First-principles data

We ran LAK with a full core hole on r2SCAN geometries on an O atom (neighbours Zn at 2.00 Å (which has 3 O), Zn at 2.02 Å (4 O), In at 2.11 Å (4 O), In at 2.31 Å (6 O); 2.66 Å from the defect) at an O vacancy (charge 0; the missing O was bonded to 2 In and 2 Zn; nearest metals In at 1.8 Å, Zn at 1.8 Å, Zn at 2.5 Å, In at 2.7 Å and Zn at 3.1 Å) in amorphous oxide of In and Zn in the atomic ratio 1:2 (broadening of 1 eV, energy axis shifted so the ZnO peak matches experiment) (remark: such values missed their lab check; a learned potential made the glass) and found that its oxygen K-edge photoabsorption onset (defined by σ reaching 0.25 Mb) is 531.35 eV, its intensity-weighted mean energy of the O K-edge absorption (528–548 eV) is 538.21 eV, its energy position of peak 1 of 3 in the O K-edge X-ray absorption near-edge structure is 534.2 eV, its hν at the 2nd of 3 O K-edge absorption maxima is 539.9 eV and its photon energy at the 3rd of 3 O K-edge absorption maxima is 545.8 eV.
We ran r2SCAN meta-GGA on a Ga atom (bonded to 5 O; 3.27 Å from the defect) at an O vacancy (charge +2; the missing O was bonded to 3 In and 1 Ga; nearest metals In at 2.0 Å, In at 2.1 Å, Ga at 2.3 Å, In at 2.5 Å and Ga at 3.3 Å) in amorphous oxide of In and Ga in the atomic ratio 1:1 (remark: such values missed their lab check; a learned potential made the glass) and found that its NQCC C_Q for Ga-71 is -12.4 MHz and its electric field gradient asymmetry parameter is 0.80.
We ran RPBE//rev-vdW-DF2 on Al(N(CH3)2)F2 adsorbed on Al-terminated D023-ZrAl3(110) (remark: the same calculation in rev-vdW-DF2 missed its lab check) and found that its adsorption energy E_ads (negative = bound) is -1.68 eV and its formation energy relative to Al(s), CH4(g), NH3(g), HF(g) and H2(g) is -2.07 eV.
When a free-standing 1.26 nm diameter [111] nanowire of ScAl (space group Pm-3m) (38 atoms per repeat, as Al19Sc19) is calculated with RPBE on rescaled r2SCAN geometries (remark: this method missed its lab check on elements' work functions; partly reconstructed from the ideal cut), the work function Φ is 3.38 eV.
When a 5-atom Sb cluster on Ru(0001) covered by a full monolayer of H in fcc hollow sites (lowest-energy isomer identified, without surface reaction) is calculated with r2SCAN+rVV10 (remark: this method missed its lab check; a larger cell may hold a lower, longer shape), the average energy per atom needed to remove all atoms of the cluster from the surface to vacuum as free atoms is 3.19 eV and the fragmentation energy into adsorbed clusters of 3 and 2 atoms is -0.61 eV.
We ran r2SCAN+rVV10 on a surface Co atom (bonded to 9 Co, and to Cl of the adsorbate; 0.1 Å above the adsorbate-free surface's top heavy atom; one of 6 alike) beside the adsorbed product of the step TiCl3* → TiCl2* + Cl* (earlier: TiCl4 dissociates at its bond to Cl) on clean (0001) surface of cobalt (adsorption density 1.19 nm⁻²) (remark: the product may have lower forms) and found that its shortest Co–Co bond length is 2.39 angstrom, its largest bonded Co–Co distance is 2.54 angstrom and its bond length between surface Co and adsorbate Cl is 2.34 angstrom.
We ran DD-PBE0 on HSE06 geometries on a N(O)-Al(Zr) pair in HfO4Zr (space group Pc) (polar orthorhombic, layer-by-layer Hf/Zr ordering on (001), defect charge +3, total spin 1/2, O site (nearest neighbors: 1 Hf + 2 Zr, avg. 2.11 Å), defect point group ≈ C1) and found that its summed spin population Σρ(Al) is 0.02 electrons, its summed spin population Σρ(Hf) is 0.02 electrons, its summed spin population Σρ(N) is 0.57 electrons, its summed spin population Σρ(O) is 0.39 electrons and its summed spin population Σρ(Zr) is 0.00 electrons.
When the gas-phase ligand exchange W(CH3)Cl4 + Al(CH3)3 → W(CH3)2Cl3 + Al(CH3)2Cl is calculated with ωB97X-D3(BJ), the ΔS_rxn at 298 K and 1 bar is 2.3 J/(mol K) and the ΔZPE of reaction is 4.2 kJ mol⁻¹.
We ran ωB97M-V//ωB97X-D3(BJ) on the gas-phase protolysis MoCl5 + HBr → MoBrCl4 + HCl (remark: this method missed its lab check on activation energies) and found that its enthalpy barrier at 298 K with respect to the free reactants on the doublet potential energy surface is 20.4 kJ mol⁻¹.
We ran DFT (PBEsol) on the band of the antisymmetric deformation of CH3 bonded to N (12 modes per cell) at the reacting site after the step O-H* + HfCp(NMe2)3 → O-Hf(NMe2)3* + CpH on α-cristobalite SiO2(101) slab bearing 4.9 single silanols (≡Si-OH) per square nanometer of surface (cell area 1.6 nm²) (remark: such values missed their lab check in r2SCAN+rVV10; the product may have lower forms) and found that its mean harmonic wavenumber weighted by IR intensity is 1412 cm^-1.
We ran r2SCAN ΔSCF on r2SCAN+rVV10 geometries on a W atom (in F4W; bonded to 4 F, and to Al of the surface) of the adsorbed product of the step WF5* → WF4* + F* (earlier: WF6 dissociates at its bond to F) on clean (111) surface of aluminum (adsorption density 0.91 nm⁻²) (remark: not checked against measurements; not fully relaxed in its magnetic state; may be in another magnetic state; the product may have lower forms; less sure for a transition metal in a compound) and found that its work-function-corrected W 4f7/2 binding energy shift vs. W with 6 bonded F neighbours in WF6 vapour (Φ of the adsorbate-free surface added) is -9.90 eV, its W 4f7/2 binding-energy shift excluding final-state relaxation, with the pre-adsorption surface work function added (reference: W bonded to 6 F in gas-phase WF6) is -4.67 eV and its final-state (FS) term of the W 4f7/2 CLS (ref. W bound to 6 F in WF6 gas, adsorbate-free surface WF added) is -5.23 eV.
When Mn-substituted SiGe (F-43m, Ge-site dopant fraction 6.25%, dopant concentration 1.5×10²¹ cm⁻³) (ordered alloy supercell, periodic charge-neutral doping, pristine r2SCAN lattice constants, SOC not included) is calculated with TASK on r2SCAN geometries (remark: not checked against measurements; its carriers are neither clearly free nor bound), the change in energy on doping of the lowest minority-spin level arising from the splitting of the conduction band edge is -0.118 eV, the spectral weight of the lowest component of the split conduction band minimum in the minority-spin channel is 71 %, the minority-spin CB edge shift (doped − undoped), second-lowest split level is 0.654 eV and the host CBM character of the second-lowest CBM-derived minority-spin level is 17 %.